First-principles data

With HSE06 on r²SCAN geometries, we obtain for an O atom (bonded to 2 In and 2 Zn; 3.23 Å from the defect) at an O vacancy (charge +2; the missing O was bonded to 2 In, 1 Ga and 1 Zn; nearest metals In at 2.3 Å, Zn at 2.5 Å, Ga at 2.8 Å, In at 2.8 Å and Ga at 3.0 Å) in amorphous multicomponent oxide with In, Ga and Zn cations in a mole ratio of 1:1:2 (remark: such values missed their lab check; a learned potential made the glass) an oxygen-17 quadrupolar coupling C_Q of 1.74 MHz. Calculations on V_Ga near the HfO2/GaN(0001) interface (3.5 Å inside GaN from its Ga-polar (0001) interface with HfO2 (interface 1), bonded to 4 N) with TASK (remark: one site in one model; the defect moves or rebonds away from this site; includes a wider rearrangement of the stack; the same calculation in HSE06 missed its lab check) yield a U_eff (q = +2) of 0.86 eV. With r²SCAN+rVV10, we obtain for the band of the antisymmetric C-H stretch of CH3 bonded to N (mixed with the C-H stretch of CH3 bonded to N; the 3rd highest in wavenumber of 3 such; 2 modes per cell) at the reacting site after the step Hf(NMe2)4 → Hf(NMe2)3* + NMe2* on clean AlN(10-10) (cell area 0.9 nm²) (remark: the product may have lower forms) an intensity-weighted mean harmonic frequency of 2950 cm^-1, a 0→1 transition wavenumber (Morse oscillator estimate) of 2820 cm^-1 and an ω_harm (D in place of H) of 2175 cm^-1. With r2SCAN, we obtain for the antipolar Pbca phase of HfO2 with 1.56% of anion sites occupied by C and 1.56% of O sites left vacant for charge compensation (σ = 0, Hf32CO62 supercell) (remark: not checked against measurements) an energy difference from the polar Pca2_1 phase, E − E(Pca2_1) of -12.5 meV per formula unit. With r²SCAN on r²SCAN+rVV10 geometries, we obtain for a surface Zn atom (bonded to 4 O; 1.2 Å below the adsorbate-free surface's top heavy atom; one of 3 alike) beside reacted SiHCl3 (split into Cl2HSi (on O) and Cl (on Zn)) on hydroxylated wz-ZnO(0001) (5.6 μ-OH nm⁻²) (0.92 nm⁻² coverage) (remark: the slab has an unscreened polarization field; other products may be lower) an atoms-in-molecules (AIM) charge on Zn in the ground state of 1.30 e, a Bader charge on core-ionised Zn, counting the hole's positive charge of 1.87 e and a full span of initial-state Zn 2p3/2 XPS shifts within the set of like atoms (highest − lowest) of 0.34 eV. With LDA, we obtain for antipolar orthorhombic (Pbca) HfO2 with Sc on 6.25% of the cation sites and compensating vacancies on 1.56% of the O sites (clamped to the polar phase's (111) plane at +1% biaxial strain, in its own lowest orientation, one quasi-random Hf30Sc2O63 cell) (remark: not checked against measurements) a min(apc, bpc, cpc) of 4.982 angstrom, a bpc (apc ≤ bpc ≤ cpc) of 5.025 angstrom and a longest pseudocubic lattice constant of 5.202 angstrom. With r2SCAN, we obtain for a normal Ge-O bond close to the Ge(001)/HfO2 interface (0.0 Å into the Ge from interface 1, the upper (001) face of Ge against HfO2, total charge 0, reaction: Ge-O + H2 → Ge-H + H-O) (remark: one path at one site in one model; the bonds that change differ from those named; an end point may not be fully relaxed; only H's modes are counted; not checked against measurements) a ΔZPE of the forward barrier for H of -0.047 eV, a zero-point energy correction to the forward activation energy, with deuterium of -0.033 eV, a zero-point energy correction to the reverse barrier for hydrogen of -0.148 eV, a ZPVE correction to the reverse reaction barrier with D of -0.105 eV, a ΔZPE of reaction for H of 0.102 eV and a ΔZPE of reaction for D of 0.072 eV. Calculations on gaseous SF5Cl (name: chloropentafluorosulfur) with G0W0@ωB97X-D3(BJ)//ωB97X-D3(BJ) yield a binding energy of the occupied level numbered 1 from the HOMO, degenerate sets counted once of 13.0 eV, a binding energy of the occupied level numbered 2 from the HOMO, degenerate sets counted once of 14.9 eV, a binding energy of the occupied level numbered 3 from the HOMO, degenerate sets counted once of 15.6 eV, a binding energy of the occupied level numbered 4 from the HOMO, degenerate sets counted once of 16.2 eV, a binding energy of the occupied level numbered 5 from the HOMO, degenerate sets counted once of 16.8 eV and a binding energy of the occupied level numbered 6 from the HOMO, degenerate sets counted once of 17.4 eV. Calculations on an yttrium-on-zirconium substitution adjacent to an aluminum-on-zirconium substitution in HfZrO4 in Pc (polar orthorhombic phase, Hf and Zr in alternate (001) planes, charge -1, spin 1/2, about C1 symmetry, nucleus: Hf with 7 O at 2.06 to 2.32 Å, 3.58 Å from the atom with the most spin) with DD-PBE0 on HSE06 geometries (remark: this charge is never the stable one; the isotropic part lacks core polarization) yield an isotropic hyperfine coupling constant of ¹⁷⁷Hf of -4.61 MHz and a ¹⁷⁷Hf dipolar HFC A_dip (A∥ = A_iso + 2A_dip) of 0.33 MHz. With transition-state theory with Eckart tunneling on ωB97M-V//ωB97X-D3(BJ), we obtain for the gas-phase reaction CH3CH2OH + SiCl(OSiH3)3 → HCl + Si(OSiH3)3(OCH2CH3) (second reactant: a molecular model of a chloride; surface modeled: silica) (remark: not checked against measurements) a log10 of the per-collision reaction probability at 100 °C in the high-pressure limit of -13.8, a log10 of the per-collision reaction probability at 200 °C in the high-pressure limit of -12.4, a log10 of the per-collision reaction probability at 300 °C in the high-pressure limit of -11.4 and a log10 of the per-collision reaction probability at 400 °C in the high-pressure limit of -10.7. With r²SCAN+rVV10, we obtain for the reaction O-WF5* + tBuOH → O-WF4(OtBu)* + HF (co-reactant's ligand exchange; following O-H* + WF6 → O-WF5* + HF; the grafted W is bonded to one O of the surface) on α-cristobalite SiO2(101) with a single-silanol density of 4.9 nm⁻² (1.63 nm² supercell) a top of the slab's occupied states referenced to vacuum before the step of -8.51 eV, a vacuum-referenced LUMO level of the slab prior to the reaction of -5.16 eV and a Δμz per cell at the TS relative to the surface before reaction (z along the outward normal) of 0.28 e Å. Calculations on a wurtzite Al0.67Sc0.33N(0001) thin-film capacitor with its top and bottom Mo(110) electrodes shorted together (8 cation planes thick, ordered alloy with zigzag chains of the rarer cation, bcc Mo strained to fit the film, abrupt single-domain model, with Nb in place of the metal of the electrode's first plane at its top interface, polarized away from the top interface, at the interface that the polarization points away from) with r²SCAN+rVV10 (remark: not checked against measurements) yield an areal density of contacts between nitrogen in the film and niobium in the electrode of 22.9 per nm², a minimum d(N–Nb) across the interface (film N, electrode Nb) of 2.15 angstrom, an interatomic distance averaged over N(film)···Nb(electrode) contacts of 2.42 angstrom, an areal density of contacts between aluminum in the film and niobium in the electrode of 18.1 per nm², a minimum d(Al–Nb) across the interface (film Al, electrode Nb) of 2.76 angstrom and an interatomic distance averaged over Al(film)···Nb(electrode) contacts of 3.05 angstrom. Calculations on gaseous SF2 (name: sulfur difluoride) with binary-encounter-Bethe (BEB) theory on G0W0 levels//ωB97X-D3(BJ) (remark: not checked against measurements) yield an electron energy at which the ionization cross section peaks of 97 eV. With PBEsol ΔSCF on r²SCAN+rVV10 geometries, we obtain for a Ga atom (in C2H5Ga; bonded to C, and to 4 O of the surface) of the adsorbed product of the step O-H* + O-GaEt2* → (O)2GaEt* + C2H6 (earlier: GaEt3 binds at O-H and loses Et as C2H6) on hydroxylated rutile SnO2(110) with 4.7 terminal and 4.7 bridging OH per nm² (0.78 nm⁻² coverage) (remark: not checked against measurements; the product may have lower forms) a Ga 2p3/2 core-level binding-energy shift relative to Ga bonded to 3 C in gaseous GaEt3 of 0.09 eV. Calculations on HCOOH* → HCOO* + H* on acac-precovered Ir(111) (1.9 acac/nm²) (1.61 nm² cell, acac: acetylacetonate) with rev-vdW-DF2 (remark: this method missed its lab check on clean surfaces' barriers; the clean surface's cell may differ in width) yield a change in transition-state energy from the clean surface, with both energies relative to the gas of -0.05 eV. Calculations on a lithium interstitial defect adjacent to a magnesium-on-gallium substitution in zinc-blende GaAs in F-43m (charge 0, atom: Mg with 4 As at 2.52 to 2.60 Å and 1 Li at 2.89 Å, part of the defect) with r²SCAN ΔSCF (remark: such values missed their lab check, which had only other elements; one k-point can split like atoms by about 0.3 eV; the frozen core may make Mg's shifts 10 to 20% too large) yield a Mg 2p core-level shift with respect to Mg_Ga in the -1 charge state of 0.36 eV, an initial-state contribution to the Mg 2p core-level shift relative to substitutional Mg on the Ga site in charge state -1 of 0.37 eV and a final-state contribution to the Mg 2p core-level shift relative to Mg on the Ga site in charge state -1 of -0.01 eV. With r²SCAN+rVV10, we obtain for the reaction Cu(acac)2 → Cu(acac)* + acac* (dissociative adsorption) on bare Co(0001) (0.84 nm² cell) (remark: crowded by its periodic images; the saddle covers only a later part of the step) a Bader charge of the reacting Co atom at the transition state of 0.28 e and a Bader charge of the reacting Cu atom at the transition state of 0.62 e. With rev-vdW-DF2, we obtain for the reaction CH3C(CH2)NH2* → CH3C(CH)NH2* + H* on Co/Si-terminated CoSi2(110) (remark: not checked against measurements) a ΔE_rxn (species adsorbed separately) of 0.14 eV. Calculations on an As vacancy near the pseudomorphic In0.5Ga0.5P/GaAs(001) interface (depth 7.7 Å in GaAs from interface 1, 4 Ga nearest neighbours) with r2SCAN (remark: one site in one model; a metastable level in HSE06; the defect moves or rebonds away from this site; not converged with the cell's size; the same calculation in HSE06 missed its lab check) yield a thermodynamic charge-state transition energy (-1/-2) from the valence band top of GaAs of 0.75 eV and a thermodynamic charge-state transition energy (-2/-3) from the valence band top of GaAs of 0.51 eV. Calculations on initially bare diamond(100), with symmetric dimers (2×1), after adsorbing 1.0 HCl per nm² (1.01 nm² cell) with r²SCAN+rVV10 (remark: r2SCAN+rVV10's magnetism here may be an artefact) yield a mean net atomic charge (Bader) before modification, surface C that gains 1 added Cl neighbours of -0.04 e, a q_C from Bader analysis, averaged over surface C with 1 bonded added Cl, after modification of 0.14 e, a pre-modification average C–C back-bond distance (bonds that remain unbroken) at surface C sites that bind 1 added Cl of 1.470 angstrom and an avg. C-C back bond length, modified surface, intact bonds, surface C with 1 added Cl of 1.559 angstrom. Calculations on initially bare rutile GeO2(110), after replacing 3.7 O per nm² by 2 Cl each (1.07 nm² cell) with HSE06//r²SCAN+rVV10 (remark: sensitive to the slab's thickness) yield a HOMO level of the slab's upper half relative to vacuum of -8.29 eV and a conduction band edge of the slab's upper half on the absolute (vacuum) scale of -4.81 eV. With HSE06 ΔSCF on r²SCAN+rVV10 geometries, we obtain for a C atom (bonded to 3 H and Al; one of 2 alike) of intact adsorbed AlMe2Cl on fluorinated monoclinic HfO2(-111), with 18.3 F per nm² (coverage 0.76 per nm²) (remark: not checked against measurements; the surface is metastable, as it has a lower form; a bond of the surface opens) a C 1s BE shift from the vapor-phase Me2AlCl value for C with bonds to 3 H and Al of -1.04 eV. With r2SCAN, we obtain for an O atom (bonded to 1 Ga and 2 Zn; 2.73 Å from the defect) at an O vacancy (charge 0; the missing O was bonded to 2 Ga and 1 Zn; nearest metals Ga at 1.4 Å, Zn at 1.8 Å, Ga at 2.0 Å, Zn at 3.1 Å and Zn at 3.2 Å) in amorphous GaZnO_x (Ga/Zn = 1/1) (remark: such values missed their lab check; a learned potential made the glass) an oxygen-17 quadrupolar coupling C_Q of 5.35 MHz and an asymmetry parameter η of the electric field gradient tensor of 0.22. Calculations on the reaction Mo(cyclo[C(CH2CH2)CHCHCHCH])* → Mo* + cyclo[C(CH2CH2)CHCHCHCH]* on Mo(110) with harmonic transition-state theory on rev-vdW-DF2 (remark: this method missed its lab check on barriers; an adsorbate's ring lies on the surface, and has nearly left its metal; the barrier may be far too high, as the path may not begin at the reactant's lowest pose) yield a log10 kf(200 °C) in s⁻¹ of 6.7, a log10 kf(300 °C) in s⁻¹ of 7.7 and a log10 kf(400 °C) in s⁻¹ of 8.5. With PBEsol, we obtain for polar Pca2₁ Hf0.5Zr0.5O2 with cation-site La and anion-site H fractions of 6.25% and 3.12% respectively (at zero stress, single quasirandom Hf15Zr15La2O62H2 supercell without domain walls, tensor axes: 1 long axis, 3 along P (P = 0 in fluorite)) (remark: not checked against measurements) a piezoelectric charge coefficient (d33) of -2.6 pm/V, a piezoelectric charge coefficient (d31) of -2.6 pm/V, a piezoelectric charge coefficient (d32) of -2.3 pm/V, a piezoelectric charge coefficient (d15) of -3.0 pm/V, a piezoelectric charge coefficient (d24) of 7.6 pm/V and a thin-film piezoelectric coefficient d33,f along c, substrate-clamped of -4.26 pm/V. Calculations on a carbon-on-silicon substitution in beta-Si3N4 (N↑ − N↓ equivalent to 0 μB at q = -2 and 1 μB at q = -3) with HSE06 (remark: one charge is never the lowest (negative U)) yield a (2-/3-) level relative to the valence band maximum of 5.38 eV and a (2-/3-) level's depth below the conduction band minimum of 0.39 eV. With PBEsol on HSE06 geometries, we obtain for a boron-on-carbon substitution adjacent to a boron-on-carbon substitution in 3C-SiC in F-43m (3C polytype, charge +1, spin 1/2, about Cs symmetry, nucleus: Si with 3 C at 1.88 to 1.89 Å and 1 B at 1.96 Å, 1.96 Å from the atom with the most spin, mean of 2 alike) (remark: probably depends on the cell's size) a N↑ − N↓ in the atom's Voronoi cell of 0.015 electrons. Calculations on interstitial Cl in the Cu(100) subsurface (most stable subsurface site at depths of 2.15 to 4.3 Å, 1.7 Cl per nm²) with BEEF-vdW on rescaled rev-vdW-DF2 geometries (remark: the same calculation in rev-vdW-DF2 missed its lab check on pure metals; metastable, as a structure with a displaced host atom lies over 1 eV lower) yield an absorption energy of chlorine with respect to gaseous HCl minus half a molecule of H2 (negative values are exothermic) of 4.24 eV and an energy with respect to surface-adsorbed Cl of 5.32 eV. Calculations on a Ga atom (bonded to 4 O; 2.74 Å from the defect) at an O vacancy (charge +2; the missing O was bonded to 3 Ga; nearest metals Ga at 2.1 Å, Ga at 2.6 Å, Ga at 2.7 Å, Ga at 2.9 Å and Ga at 3.8 Å) in amorphous Ga-Zn oxide (Ga:Zn = 5:1) with r2SCAN (remark: not checked against measurements; a learned potential made the glass; includes a lasting rearrangement of the glass; without the cell's charged background, about 0.2 eV higher per unit of positive charge; with the core hole its sign may differ) yield an initial-state Ga 1s core-level shift (CLS) from the mean Ga binding energy in the defect-free film of -0.11 eV and an initial-state gallium 1s core-electron binding energy minus that of the same atom without the defect of 0.18 eV. With HISS, we obtain for a vanadium-on-magnesium substitution in rock-salt MgO (N↑ − N↓ equivalent to 0 μB at q = +3 and 1 μB at q = +2) a generalized coordinate change ΔQ, charge states +3/+2 of 1.12 amu^½ Å and a maximum displacement of any atom between the q = +3 and q = +2 geometries of 0.10 angstrom. Calculations on an In atom (bonded to 6 O; 3.61 Å from the defect) at an O vacancy (charge +2; the missing O was bonded to 1 In and 3 Zn; nearest metals Zn at 1.6 Å, Zn at 2.2 Å, Zn at 2.2 Å, In at 3.2 Å and In at 3.3 Å) in amorphous InZnO_x (In/Zn = 1/2) with LAK on r²SCAN geometries (remark: such values missed their lab check, which had only other elements; a learned potential made the glass; includes a lasting rearrangement of the glass) yield a ¹¹⁵In NMR quadrupolar coupling parameter C_Q of -118 MHz. Calculations on an O atom (bonded to 2 In and 1 Ga at 1.93 to 2.17 Å) in amorphous InGaO_x (In/Ga = 1/1) (melt-quench model no. 7, without defects) with r²SCAN with semicore states (remark: such values missed their lab check; a learned potential made the glass) yield an oxygen-17 quadrupolar coupling C_Q of 6.02 MHz.